Computed values

Crystal; Symmetry; Method; Remark; Result
the gas-phase reaction MoMe6 + NH3 → MoMe5(NH2) + CH4; -; r2SCAN-D4//PBE0-D3(BJ); not checked against measurements; reaction enthalpy at 298 K -80.9 kJ/mol
YMgCu4; F-43m; LAK; not checked against measurements; "ballistic conductance per area (across the (001) plane) 0.524 ×10¹⁵ S/m²; ballistic conductance per area (across the (110) plane) 0.580 ×10¹⁵ S/m²; ballistic conductance per area (across the (111) plane) 0.579 ×10¹⁵ S/m²; ballistic conductance per area (mean over all planes) 0.564 ×10¹⁵ S/m²"